K<sub>4</sub>Pt<sub>2</sub>Se<sub>3</sub>S (C2, no. 5) | DFT-PBEsol | volume: 25.7 Å^3/atom
4H-SnS<sub>2</sub> (P6<sub>3</sub>mc, no. 186) | r2SCAN+rVV10 | volume: 23.1 Å^3/atom
TiMo5 (P-1) | PET-MAD-S 1.6 (machine-learned potential) | volume: 15.7 Å^3/atom
chalcopyrite CuAlTe<sub>2</sub>, biaxial ε<sub>∥</sub> = +1.5%, (100) plane | DFT-r2SCAN | volume: 27.8 Å^3/atom